Calculated properties

With r²SCAN, we obtain for a (101̄0)-oriented surface of hafnium zirconium gold antimonide (Hf₃Zr₃AuSb₂) (P6̄2m, #189) (6.7 Å film) a vacuum work function of 3.99 eV. With r2SCAN+D3(BJ)-ATM, we obtain for a (101̄0)-oriented surface of intermetallic Sc₄Ag₂InAl (R3̄m, #166) (5.6 Å film) a vacuum work function of 3.70 eV. Calculations on a (11-20) film of BaSrF2 (about 9 Å thick (on the ordered crystal's own axes), with Ra for the outermost Ba) with PBEsol yield a vacuum work function of 2.20 eV. With HSE06, we obtain for a (100)-oriented surface of intermetallic Ba₂In₃Bi₂ (C2/m, #12) (5.8 Å film) (remark: doubtful: the k-mesh, or the interpolation on it, may be too coarse) a vacuum work function of 3.15 eV. With LDA, we obtain for the (100) surface of Mg2La2Sb2N (I4/mmm) (9.1 Å film) a vacuum work function of 3.50 eV. Calculations on Ta_W in a sheet of ordered W₀.₅Mo₀.₅Te₂ (1 in 6) with HSE06 yield a vacuum work function of 5.00 eV. With r2SCAN+SOC, we obtain for a (100)-oriented surface of intermetallic Nb₅V (C2/m, #12) (9.7 Å film) a vacuum work function of 3.69 eV. With PBEsol+D3, we obtain for neutral V_Cl (next to 1 Cd and 2 Mg) in a sheet of magnesium cadmium chloride (MgCd₂Cl₆) (27-atom cell) (remark: doubtful) a vacuum work function of 4.83 eV.